Computed values

DD-RSH-CAM run on InAl3As4 (P-43m), Ca on In's site, an ordered alloy (remark: this charge state isn't settled) finished: nearest-neighbour distance d_NN of Ca (neighbour: As), charge +1 = 2.79 Å, magnitude of the Ca displacement from its lattice site for defect charge +1 = 0.31 Å, nearest-neighbour distance d_NN of Ca (neighbour: As), charge 0 = 2.77 Å, magnitude of the Ca displacement from its lattice site for defect charge 0 = 0.31 Å, nearest-neighbour distance d_NN of Ca (neighbour: As), charge -1 = 2.74 Å, magnitude of the Ca displacement from its lattice site for defect charge -1 = 0.02 Å